Task: estimate the RPBE ΔSCF on r²SCAN+rVV10 geometries result for a Mo atom (in Cl4Mo; bonded to 4 Cl, and to 4 Nb of the surface) of the adsorbed product of the step MoCl5 → MoCl4* + Cl* on uncovered (110) face of niobium (surface coverage 0.81 nm⁻²) (remark: its lab check passed, but had no case like this; its calibration, in a metal, may not carry over; the product may have lower forms; less sure for a transition metal in a compound).
Answer: Mo 3d5/2 core-level binding energy relative to EF (calibrated against one experimental peak) 227.43 eV

Task: estimate the r²SCAN ΔSCF on r²SCAN+rVV10 geometries result for a Mo atom (bonded to 6 F, and to 2 O of the surface) of intact adsorbed MoF6 on hydroxylated monoclinic HfO2(-111), with 2.3 terminal OH, 2.3 bridging OH and 2.3 H2O per nm² (coverage 0.76 per nm²) (remark: its lab check passed, but had no case like this; its calibration, in a metal, may not carry over; a bond of the surface opens; less sure, as electrons probably drifted into a level that the hole pulls down; functionals disagree widely; less sure for a transition metal in a compound).
Answer: Mo 3d5/2 core ionization energy (relative to the vacuum level of the surface with no adsorbate, calibrated using one experimental peak) 239.44 eV

Task: estimate the r²SCAN ΔSCF on r²SCAN+rVV10 geometries result for a surface Mo atom (bonded to 10 Mo, and to Si of the adsorbate; level with the adsorbate-free surface's top heavy atom; one of 2 alike) beside reacted SiH3Cl (split into SiH2 (on Mo), H (on Mo) and Cl (on Mo)) on uncovered (110) face of molybdenum (surface coverage 0.89 nm⁻²) (remark: its lab check passed, but had no case like this; other products may be lower).
Answer: Mo 3d5/2 core-level binding energy relative to EF (calibrated against one experimental peak) 227.64 eV, Mo 3d5/2 relative binding energy (substrate line set to zero) -0.25 eV, initial-state contribution to the Mo 3d5/2 core-level shift relative to the substrate peak -0.21 eV and core-hole screening contribution to the Mo 3d5/2 BE shift relative to the substrate signal -0.04 eV

Task: estimate the r²SCAN ΔSCF on r²SCAN+rVV10 geometries result for a Mo atom (bonded to 8 C, and to 4 W of the surface) of intact adsorbed Mo(C6H6)2 on uncovered (110) face of tungsten (surface coverage 0.88 nm⁻²) (remark: its lab check passed, but had no case like this; partly dissociated, with a bond stretched by over 18%; its calibration, in a metal, may not carry over; less sure for a transition metal in a compound).
Answer: Mo 3d5/2 core-level binding energy relative to EF (calibrated against one experimental peak) 227.79 eV

Task: estimate the r²SCAN ΔSCF result for a Mo atom (bonded to 1 N at 1.90 Å and 10 Mo at 2.59 to 3.36 Å; bonded to the added N; in the electrode's outer plane) at N on O's site (1.7 Å into the monoclinic HfO2(010) from the electrode's outer plane) in a stack of monoclinic HfO2(010) between Mo(110) electrodes with 5.6 more O per nm² (remark: atoms' shifts narrowly missed their lab check; one small model of the interface).
Answer: Mo 3d5/2 BE (vs. EF, calibrated to one measured line) 228.12 eV and Mo 3d core-level shift relative to the mean binding energy inside the defect-free electrode -0.01 eV

Task: estimate the PBEsol ΔSCF on r²SCAN+rVV10 geometries result for a Mo atom (bonded to 2 O and 2 Cl, and to O of the surface) of intact adsorbed MoO2Cl2 on adsorbate-free hexagonal La2O3(0001) (surface coverage 0.83 nm⁻²) (remark: its lab check passed, but had no case like this; its calibration, in a metal, may not carry over; a little less sure, as it converged slowly; less sure for a transition metal in a compound).
Answer: Mo 3d5/2 core ionization energy (relative to the vacuum level of the surface with no adsorbate, calibrated using one experimental peak) 236.48 eV